Simulation summary

1. amorphous InGaZnO4, O atom (bonded to 2 In and 2 Zn; 3.18 Å from the defect) at an O vacancy (charge 0; the missing O was bonded to 1 In, 1 Ga and 2 Zn; nearest metals Ga at 1.5 Å, Zn at 1.7 Å, In at 2.3 Å, Zn at 2.6 Å and Zn at 3.3 Å): LAK on r2SCAN geometries (remark: such values missed their lab check; a learned potential made the glass; the sign means little, as η is near 1) ¹⁷O quadrupolar coupling constant C_Q -1.94 MHz
2. Pt (space group Fm-3m), coherent twin boundary on (111), under 2% compressive biaxial strain in the plane: DFT-r2SCAN (remark: not checked against measurements) planar fault energy 116 mJ/m²